Computed values

| Compound | System | Method | Result |
|---|---|---|---|
| AlF3 | recoil event initiated on the fluorine sublattice, α-AlF3 structure, bonded to 2 Al, 176-atom cell at 0 K, kicked along [-0.81 -0.19 1 0.1], 79° from pointing at a bonded neighbour, on a line that passes 0.8 Å from the F atom 3.3 Å ahead, one trajectory after a recoil of 35.7 eV | r2SCAN molecular dynamics | recoil atom kinetic energy after 2.95 fs 34.52 eV; recoil atom kinetic energy after 4.14 fs 33.46 eV; recoil atom kinetic energy after 5.94 fs 31.21 eV; recoil atom kinetic energy after 9.07 fs 25.95 eV; recoil atom kinetic energy after 13.95 fs 13.46 eV; recoil atom kinetic energy after 20.49 fs 1.51 eV |
| WS2 | recoil event initiated on the tungsten sublattice, 2H polytype, bonded to 6 S, 150-atom cell at 0 K, at r2SCAN+rVV10's lattice, kicked along [-0.32 1 -0.68 -0.47], 16° from pointing at a bonded neighbour, on a line that passes 0.7 Å from the S atom 2.3 Å ahead, one trajectory after a recoil of 18.8 eV | r2SCAN molecular dynamics | recoil atom kinetic energy after 92.91 fs 2.51 eV; recoil atom kinetic energy after 139.53 fs 0.94 eV; recoil atom kinetic energy after 213.15 fs 0.68 eV; recoil atom kinetic energy after 314.17 fs 0.25 eV; recoil atom kinetic energy after 473.04 fs 0.01 eV; recoil atom kinetic energy after 706.6 fs 0.14 eV |